Calculated properties

| Crystal | Symmetry | Case | Functional | Remark | Surface energy [J/m2] |
|---|---|---|---|---|---|
| monoclinic B7F56GaSn16(100) surface | #8 | - | r2SCAN+rVV10 | - | 0.19 |
| anti-rutile NTi2(310) surface | - | - | DFT-PBEsol | - | 2.74 |
| trigonal Al4Fe3Mn2(10-12) surface | #164 | - | DFT-r2SCAN | - | 1.85 |
| tetragonal N5Ti4(001) surface | #87 | - | r2SCAN+rVV10 | - | 1.54 |
| orthorhombic FNa3S(010) surface | #62 | - | r2SCAN+rVV10 | - | 0.62 |
| Sc4RhIn3 | P4/mmm | (001) surface | DFT-r2SCAN | - | 1.39 |
| pyrite-type Se2Zn(100) surface | #205 | - | DFT-r2SCAN | - | 0.26 |
| hexagonal Ge3NdV(11-20) surface | #194 | - | DFT-r2SCAN | - | 1.23 |
| monoclinic Mg2N8Si5(11-1) surface | #9 | - | DFT-r2SCAN | may be polar | 2.40 |
| orthorhombic CaF6Zn2(111) surface | #60 | - | DFT-r2SCAN | - | 0.62 |
| MgAlSi | Pnma | (112) surface | DFT-r2SCAN | - | 0.71 |
| cubic As3Y4(321) surface | #220 | - | r2SCAN+D4 | - | 1.20 |
| YPd2Sn | Fm-3m | (331) surface | DFT-r2SCAN | - | 1.19 |
| pyrochlore Bi2O7Ti2(210) surface | - | - | DFT-r2SCAN | perhaps lowered by a distortion | 0.75 |
| hexagonal Ge3NiSr2(10-11) surface | #191 | spin polarisation off | DFT-r2SCAN | - | 1.00 |
| tetragonal Ca4SSb2(001) surface | #122 | - | DFT-r2SCAN | may be polar | 0.69 |
| cubic MoTa2Ti(111) surface | #216 | - | DFT-r2SCAN | - | 2.63 |
| orthorhombic IrO16Ru7(010) surface | #71 | - | DFT-r2SCAN | - | 1.32 |
| hexagonal C4Ga4Sn(0001) surface | #186 | - | DFT-r2SCAN | - | 0.51 |
| orthorhombic NbPdSi(210) surface | #62 | - | DFT-r2SCAN | - | 1.97 |
| tetragonal HgSe4SiTl2(100) surface | #121 | - | r2SCAN+rVV10 | - | 0.31 |
| tetragonal AlW2(210) surface | #136 | - | DFT-r2SCAN | - | 2.86 |
| tetragonal NiPd3S4(352) surface | #84 | spin polarisation off | DFT-r2SCAN | may be polar | 1.00 |
| orthorhombic Ge4Sc5(201) surface | #64 | - | DFT-r2SCAN | - | 1.43 |
| rhombohedral HfS32Sn15(10-11) surface | #166 | - | DFT-r2SCAN | - | 0.40 |
| hexagonal AlCuGd(11-21) surface | #189 | - | DFT-r2SCAN | - | 1.29 |
| orthorhombic Ag7Cr8Hf8S32Sn(111) surface | #42 | - | DFT-r2SCAN | - | 0.68 |
| orthorhombic Al2GaPd5(130) surface | #65 | - | DFT-r2SCAN | - | 1.48 |
| orthorhombic Cd2InLiSe4(120) surface | #31 | - | DFT-r2SCAN | - | 0.35 |
| Cr3Si-type AlNb3(310) surface | - | - | DFT-r2SCAN | - | 2.24 |
| monoclinic Au5Cu9(710) surface | #12 | - | DFT-r2SCAN | - | 1.21 |
| trigonal GeO6Ti2(0001) surface | #162 | - | r2SCAN+U+rVV10 | - | 1.08 |